{"compound": "hcp Y", "method": "PBE+SOC", "density of states within about 0.2 eV of the Fermi level [states/eV per atom]": 1.948, "mean Fermi velocity [10⁵ m/s]": 2.586}
{"compound": "Ni2LaSi3", "space_group": "P6/mmm", "method": "DFT (PBE)", "density of states within about 0.2 eV of the Fermi level [states/eV per atom]": 0.473}
{"compound": "ZrSnSe4", "system": "sheet, +4.8% uniaxial strain in its plane, at right angles to a shortest lattice vector", "method": "DFT-LDA", "density of states within about 0.2 eV of the Fermi level [states/eV per atom]": 0.178, "energy relative to the unstrained cell [meV/atom]": 14.10, "uniaxial stress, positive in tension [N/m]": 2.355}
{"compound": "ZrVGe2", "space_group": "Cmmm", "system": "at 5 GPa", "method": "r2SCAN meta-GGA", "density of states within about 0.2 eV of the Fermi level [states/eV per atom]": 0.544, "mean Fermi velocity [10⁵ m/s]": 3.751}
{"compound": "HfTiSi2", "space_group": "Cmmm", "system": "at 5 GPa", "method": "r2SCAN meta-GGA", "density of states within about 0.2 eV of the Fermi level [states/eV per atom]": 0.428}
{"compound": "rock-salt AlAs", "method": "DFT-LDA", "density of states within about 0.2 eV of the Fermi level [states/eV per atom]": 0.391, "mean Fermi velocity [10⁵ m/s]": 7.550}
{"compound": "GaCuBaP2", "space_group": "I-4m2", "method": "rev-vdW-DF2", "remark": "doubtful", "density of states within about 0.2 eV of the Fermi level [states/eV per atom]": 0.106}
{"compound": "Si5CGe4", "space_group": "R3m", "method": "DFT (PBEsol)", "density of states within about 0.2 eV of the Fermi level [states/eV per atom]": 0.086}
{"compound": "PtTiS2Se2", "space_group": "C2/m", "method": "PBE+D3(BJ)", "remark": "doubtful", "density of states within about 0.2 eV of the Fermi level [states/eV per atom]": 0.179}
{"compound": "Al2Cu2Ag2Au3", "space_group": "P3m1", "method": "WC", "density of states within about 0.2 eV of the Fermi level [states/eV per atom]": 0.280}
{"compound": "WTaSe2Te2", "space_group": "P-6m2", "system": "at 4 GPa", "method": "DFT-LDA", "density of states within about 0.2 eV of the Fermi level [states/eV per atom]": 0.497}
{"compound": "PtV3", "space_group": "Pm-3n", "system": "on the lattice of Ti3Pt", "method": "DFT (PBEsol)", "density of states within about 0.2 eV of the Fermi level [states/eV per atom]": 1.618, "largest spin moment on one atom [μB]": 0.000}
{"compound": "NiPtGeSi", "space_group": "Pm", "system": "+3% biaxial strain in the (100) plane", "method": "DFT (PBEsol)", "density of states within about 0.2 eV of the Fermi level [states/eV per atom]": 0.311, "energy relative to the unstrained cell [meV/atom]": 17.63, "mean in-plane stress, positive in tension [GPa]": 6.146}
{"compound": "TaNbCN", "space_group": "Pmm2", "method": "r2SCAN meta-GGA", "density of states within about 0.2 eV of the Fermi level [states/eV per atom]": 0.524, "mean Fermi velocity [10⁵ m/s]": 3.834}
{"compound": "Al3AuHf2", "space_group": "R-3m", "method": "DFT (PBEsol)", "density of states within about 0.2 eV of the Fermi level [states/eV per atom]": 0.677}
{"compound": "NiAl5", "space_group": "P4/mmm", "method": "DFT-LDA", "density of states within about 0.2 eV of the Fermi level [states/eV per atom]": 0.397}